DFT results

Bi₂TeO₆ (P2₁/c, No. 14), gadolinium atom occupying a bismuth lattice site (Gd_{Bi}), at the chemical potentials of the host's decomposition phases | r2SCAN with HSE06 band edges | E_f(q = +1, EF = E_VBM) -0.05 eV | E_f(q = 0, EF = E_VBM) 0.95 eV | E_f(q = -1, EF = E_VBM) 5.18 eV | E_f(q = -2, EF = E_VBM) 8.15 eV